ordered Ga0.8Al0.2P (#119) was studied in PBEsol, where its static ε_r equals 12.2.
Within r²SCAN, BaF2 (#189) is found to have a static ε_r of 11.3. In the lab, BaF2 (Fm-3m) shows a static permittivity of 7.3 (at 2 MHz).
AlGaMgS2Te2 (#1) was studied in PBEsol, where its static ε_r equals 9.9.
Within PBEsol, PbLa2SrO6 (#148) is found to have a static ε_r of 18.2.
Within r²SCAN, BaAg2TiF8 (P2/m) (at 4 GPa) is found to have a static ε_r of 8.9.
ordered Cd0.25Mg0.75S (#25) was studied in r²SCAN, where its static ε_r equals 6.8.
Within PBEsol+U, ZnAgPO4 (#82) (+1.6% equibiaxial strain in (001), other strain components zero) is found to have a static ε_r of 7.4.
LaAuO2 (R-3m) (at 12 GPa) was studied in r²SCAN, where its static ε_r equals 11.1.
Within r²SCAN, Cs2PbBr4 (C2/m) (+2% biaxial strain in the (010) plane, other dimensions held) is found to have a static ε_r of 14.4.
Within N12, TlKS (#156) is found to have a static ε_r of 10.1.
Within PBEsol, CdBaB2O5 (#5) (fixed BaMgB2O5 cell) is found to have a static ε_r of 9.3.
BeHF (I212121) was studied in PBEsol, where its static ε_r equals 3.6.
Within PBEsol, Sc3Se2SF3 (R32) (remark: doubtful) is found to have a static ε_r of 31.2.
Within PBEsol, Mg2SeTe (I-42d) (+2.4% biaxial strain in the (001) plane) is found to have a static ε_r of 7.9.
ZrLa2CaO6 (#146) was studied in PBEsol, where its static ε_r equals 20.9.
BaTeI (Immm) was studied in PBEsol (remark: doubtful), where its static ε_r equals 8.3.
Within r²SCAN, SrTiO3 (R-3) is found to have a static ε_r of 16.6. Measurements on SrTiO3 (cubic, Pm-3m) find a static permittivity of 300.
Ba2SF2 (P-3m1) (on the lattice of Sr2SF2) was studied in PBEsol, where its static ε_r equals 7.7.
TiSi5C6 (#156) was studied in r2SCAN+D3(BJ), where its static ε_r equals 12.8.
ZnHgMg4O6 (#164) was studied in PBEsol (remark: doubtful), where its static ε_r equals 22.6.
Within r²SCAN, Ag6SrF8 (#148) (under uniaxial strain of -3% in the [1-100] direction) (remark: doubtful) is found to have a static ε_r of 10.1.
Within r²SCAN, In2SrI4 (#12) is found to have a static ε_r of 12.1.
Within r2SCAN+D3(BJ), Li2KRbSe2 (#99) ((110) plane strained biaxially by -3%) is found to have a static ε_r of 7.2.
Within PBEsol, HfRb2Cl6 (#148) is found to have a static ε_r of 8.6.
HgCdMg2Te4 (#82) was studied in r²SCAN, where its static ε_r equals 10.8.
GaAuScLi (#216) was studied in PBEsol, where its static ε_r equals 24.3.
Within r²SCAN, HfNaKF6 (#149) is found to have a static ε_r of 4.9.
InSc2Cu3O6 (#12) was studied in PBEsol (remark: doubtful: it relaxed to a cell whose proportions differ from the given one's by over 8%), where its static ε_r equals 12.2.
Within r²SCAN, RbClF6 (R-3m) (remark: doubtful: two programs disagree under PBEsol) is found to have a static ε_r of 9.0.
Ca2CN2O (#166) was studied in PBEsol, where its static ε_r equals 11.2.
Within r²SCAN, Mo2ZrO8 (#15) (under uniaxial strain of -1% in the [100] direction) is found to have a static ε_r of 13.4.
ordered Si0.5Ge0.5O2 (#1) ((100) plane strained biaxially by +1%) was studied in r²SCAN, where its static ε_r equals 5.1.